Calculated properties

| Compound | Symmetry | Method | Remark | Highest optical phonon frequency at Γ [cm⁻¹] |
|---|---|---|---|---|
| orthorhombic GaInPdRu | Pmmm | BEEF-vdW | without LO-TO splitting | 217 |
| trigonal HgPb$_{5}$S$_{6}$ | P$\bar{3}$m1 | SevenNet-l3i5 (machine-learned potential) | without LO-TO splitting | 240 |